Calculated properties

With GGA-PBEsol, we obtain for InBNP (space group P3m1, no. 156) a computed gap between filled and empty levels of 0.000 eV. With HSE06@PBE, we obtain for Au substituting for Ca in CaMgF4 (space group I41md) (1 in 4) a computed gap between filled and empty levels of 2.608 eV, a net spin moment of the cell of 1 μB and a largest spin moment on one atom of 0.647 μB. With r²SCAN, we obtain for In<sub>15</sub>SnSb<sub>12</sub>As<sub>4</sub> (space group R3m, no. 160) a computed gap between filled and empty levels of 0.000 eV. With HSE, we obtain for neutral Li in an interstitial position in VS<sub>2</sub>O<sub>8</sub> (space group R3, no. 146) (33-atom cell) a computed gap between filled and empty levels of 0.978 eV, a net spin moment of the cell of 4 μB and a largest spin moment on one atom of 1.515 μB. With GGA-PBEsol, we obtain for Sn2Ge5Si5 (space group P1) a computed gap between filled and empty levels of 0.022 eV. Calculations on I substituting for Te in trigonal Te (space group P3121) (5.56% I) with rev-vdW-DF2 yield a computed gap between filled and empty levels of 0.000 eV. With r2SCAN+D3(BJ), we obtain for Sb at the Sn position (site 2 of 2) in TiSn<sub>2</sub>S<sub>3</sub>Se<sub>3</sub> (space group P3m1, no. 156) (1 in 8) (remark: doubtful: the moment doesn't fit the electron count, so bands are partly filled on this k-mesh) a computed gap between filled and empty levels of 0.000 eV. With PBE+D3(BJ), we obtain for Ge at the Al position in In<sub>2</sub>AlGaSSe<sub>3</sub> (space group P3m1, no. 156) (1 in 4) (remark: doubtful: the moment doesn't fit the electron count, so bands are partly filled on this k-mesh) a computed gap between filled and empty levels of 0.000 eV. Calculations on Br substituting for Te (next to 1 Bi and 2 Sb) in BiSbSeTe2 (space group C2/m) (12.5% Br) with PBEsol+D3(BJ) yield a computed gap between filled and empty levels of 0.000 eV. With PBE+D3(BJ), we obtain for a 2D form of InSbTe<sub>3</sub> a computed gap between filled and empty levels of 0.025 eV. With PBE+D3(BJ), we obtain for InGa<sub>3</sub>TeSe<sub>3</sub> (space group P3m1, no. 156) (under +2% of biaxial strain in the (0001) plane (on the ordered crystal's own axes)) a computed gap between filled and empty levels of 0.024 eV. Calculations on a neutral Ge vacancy in Ge2N2O (space group Cmc21) (30-atom cell) with HSE06@PBE yield a computed gap between filled and empty levels of 1.800 eV, a net spin moment of the cell of 4 μB and a largest spin moment on one atom of 0.436 μB.